Compound & Case & Functional & Remark & Potential energy (relative to the slab at rest and the projectile far away) [eV] \\
\hline
HCl-dosed α-quartz SiO2(0001) (9.7 geminal silanols nm⁻², 5.6 HCl nm⁻²) & one impact of a neutral 25 eV Ar atom, incident along the normal, aimed at a point 0.1 Å from the highest Si atom, on a line that passes 1.22 Å from Cl 0.6 Å above the top and 0.10 Å from Si 1.1 Å below the top, slab at 0 K, at the moment of the greatest force on the projectile & r²SCAN & not checked against measurements; one trajectory, not a mean & 7.60 \\
Si(100)-2×1 fully covered by F-Si-Si-F dimers & one impact of a neutral 25 eV Cl atom, incident along the normal, on a line that passes 1.31 Å from Si 2.5 Å below the top and 0.63 Å from Si 3.9 Å below the top, slab at 0 K, at the moment of the greatest force on the projectile & PBEsol on r2SCAN geometries & not checked against measurements; one trajectory, not a mean & 9.85 \\
β-Si3N4(0001) with 6.0 NH2 and 6.0 NH per nm², after 6.0 exchanges per nm² of NH2 for F & one impact of a neutral 25 eV Ar atom, incident along the normal, on a line that passes 0.14 Å from H 0.7 Å above the top and 0.53 Å from N 0.2 Å below the top, slab at 0 K, at the moment of the greatest force on the projectile & r2SCAN+rVV10 on r2SCAN geometries & not checked against measurements; one trajectory, not a mean & 11.43 \\